Calculated properties

According to ωB97M-V/SMD//B3LYP-D4 with no outer waters, the aqueous conversion of [Bi(NO3)2(H2O)4]⁺ (distorted dodecahedral, singlet, ligand bound by 4 O) to [Bi(NO3)2(H2O)5]⁺ (dodecahedral, singlet, ligand bound by 3 O) (balanced by liquid water; ligand, in any protonation state: nitrate) (remark: not checked against measurements) has a standard ΔG at 25 °C of 5.1 kJ mol⁻¹. According to LC-ωPBE-D3(BJ)/SMD//B3LYP-D4 with no outer waters, the aqueous conversion of [Cu(C5H10NO2S)(H2O)3]⁺ (octahedral, doublet, ligand bound by 1 amine N, 1 carboxyl O and 1 thioether S) to [Cu(C5H10NO2S)(H2O)2]⁺ (square pyramidal, doublet, ligand bound by 1 amine N, 1 carboxyl O and 1 thioether S) (balanced by liquid water; ligand, in any protonation state: L-methioninate) (remark: not checked against measurements) has a standard ΔG at 25 °C of -6.5 kJ mol⁻¹. At the LC-ωPBE-D3(BJ)/SMD//B3LYP-D4 with no outer waters level, the aqueous conversion of [Ce(C6H4O2)2(H2O)4]⁻ (distorted dodecahedral, doublet, ligand bound by 4 phenolic O) to [Ce(C6H4O2)2(H2O)3]⁻ (capped trigonal prismatic, doublet, ligand bound by 4 phenolic O) (balanced by liquid water; ligand, in any protonation state: catecholate) (remark: not checked against measurements) shows a standard ΔG at 25 °C of -11.8 kJ mol⁻¹. According to PBE0-D3(BJ)/SMD//B3LYP-D4 with no outer waters, the aqueous conversion of [Ba(HO2)(OH)(H2O)6] (distorted square antiprismatic, singlet, ligand bound by 1 OH, protonated at coordinated O) to [Ba(HO2)(OH)(H2O)4] (capped trigonal prismatic, singlet, ligand bound by 1 O and 1 OH, protonated at coordinated O) (balanced by liquid water; ligand, in any protonation state: peroxide) (remark: not checked against measurements) has a standard ΔG at 25 °C of -4.1 kJ mol⁻¹. At the r²SCAN-D4/SMD//B3LYP-D4 with no outer waters level, the aqueous conversion of [Ce(CH4N2O)(H2O)7]³⁺ (dodecahedral, doublet, ligand bound by 1 carbonyl O) to [Ce(CH4N2O)(H2O)6]³⁺ (capped trigonal prismatic, doublet, ligand bound by 1 carbonyl O) (balanced by liquid water; ligand, in any protonation state: urea) (remark: not checked against measurements; Ce's f orbital was held fixed, which can move it by several kJ/mol) shows a standard ΔG at 25 °C of 12.9 kJ mol⁻¹. According to LC-ωPBE-D3(BJ)/SMD//B3LYP-D4 with no outer waters, the aqueous conversion of [Sc(C2H4NO2)(OH)(H2O)4]⁺ (pentagonal bipyramidal, singlet, ligand bound by 1 amine N and 1 carboxyl O) to [Sc(C2H5NO2)(OH)2(H2O)3]⁺ (octahedral, singlet, ligand bound by 1 carboxyl O, protonated at amine N) (balanced by liquid water; ligand, in any protonation state: glycinate) (remark: not checked against measurements) has a standard ΔG at 25 °C of 7.0 kJ mol⁻¹. According to r²SCAN-D4/SMD//B3LYP-D4 with no outer waters, the aqueous conversion of [Y(NO3)(OH)(H2O)5]⁺ (distorted dodecahedral, singlet, ligand bound by 2 O) to [Y(NO3)(OH)(H2O)6]⁺ (dodecahedral, singlet, ligand bound by 1 O) (balanced by liquid water; ligand, in any protonation state: nitrate) (remark: not checked against measurements) has a standard ΔG at 25 °C of 10.2 kJ mol⁻¹. At the ωB97M-V/SMD//B3LYP-D4 with no outer waters level, the aqueous conversion of [Hf(C2H3O2)2(OH)3(H2O)]⁻ (pentagonal bipyramidal, singlet, ligand bound by 3 carboxyl O) to [Hf(C2H3O2)2(OH)3]⁻ (pentagonal bipyramidal, singlet, ligand bound by 4 carboxyl O) (balanced by liquid water; ligand, in any protonation state: acetate) (remark: not checked against measurements) shows a standard ΔG at 25 °C of -10.0 kJ mol⁻¹.